crystal; system; theory; remark; Arrhenius desorption activation energy of the intact molecule at 250 °C [eV]; log10 A (s⁻¹), molecular desorption, 250 °C; log10 of the rate constant for non-dissociative desorption in s⁻¹ at 150 °C; log10 of the rate constant for non-dissociative desorption in s⁻¹ at 250 °C; log10 of the rate constant for non-dissociative desorption in s⁻¹ at 350 °C
bare (0001) face of ruthenium; "bis(ethylcyclopentadienyl)ruthenium adsorbed on a full inhibitor layer of 1,2,4-triazole (bound by triazole → C2H3N3*; 3.8 per nm²), 1.57 nm² of surface per supercell"; transition-state theory on r²SCAN+rVV10; "not checked against measurements; with estimated vibrations"; 0.78; 18.2; 9.0; 10.8; 12.0